a fit to the RPA's screening (on r2SCAN's bands) gives InS [Pbca] a screening wavenumber of 1.23 Å⁻¹.
DFT (r2SCAN) predicts that Ca2BiSbO6 [P21/c] has a theoretical band gap of 2.9 eV.
r2SCAN+rVV10 gives Zr2BeGeTe [P-6m2] an E_form of -0.9 eV per atom.
DFT (r2SCAN) gives NbNiOs (001) [Pnma] (non-spin-polarized) a surface energy γ of 2.4 J/m².
r2SCAN+rVV10 predicts that AgCu2TaS4 [P-42m] has a crystallographic density D_x of 5.07 g/cc, an energy relative to competing phases of 8 meV per atom and an energy of cohesion of 4.66 eV per atom.
r2SCAN+U predicts that MgTi2O4 [P41] has a maximum atomic magnetic moment μ_max of 0.67 μB, a volume magnetization μ_0M of 0.00 T and a magnetic energy difference ΔE = E_other − E_FM (lowest-energy other order) of -3 meV per magnetic atom.
DFT (r2SCAN) predicts that AlRh2O6 [P42/mnm] has a crystallographic density D_x of 6.15 g/cc, an energy of cohesion of 5.02 eV per atom and an electronic density of states at the Fermi level N(E_F) of 0.313 per eV per atom.
Boltzmann equation in the hybrid HSE06 gives Bi2CoMnO6 [C2/c] (remark: without scattering by spins) a κ_ph anisotropy ratio (max/min, 300 K, HSE06-BTE) of 1.18, a smallest eigenvalue of κ_lat (HSE06, phonon BTE, T = 300 K) of 2.17 W m-1 K-1 and a Tr(κ_ph)/3 at 300 K at the HSE06 level of 2.37 W m-1 K-1.